Calculated properties

Crystal  Symmetry  Theory  Nearest-neighbour Sn–Ge distance [Å]
hexagonal ordered Sn0.5Ge0.5  P6_3mc, No. 186  DFT (r2SCAN)  2.65